Calculations on ordered In0.75Ga0.25P (space group P-43m, no. 215) with PBEsol's harmonic phonons, and in part a learned potential's expansion of a structure that it relaxed and DFT didn't yield a zero-point shift of the gap of -62 meV, a shift of the gap at 300 K from the static crystal's of -115 meV and a change of the gap with temperature near 300 K of -0.281 meV/K.